{"formula": "Li5CaZn5Sn", "sg": "Cm, no. 8", "xc": "AM05", "remark": "doubtful: the cell and its end members may not have kept one structure", "mixing energy relative to Ca6Zn5Sn and Li6Zn5Sn in the Immm structure [meV atom⁻¹]": 46.88}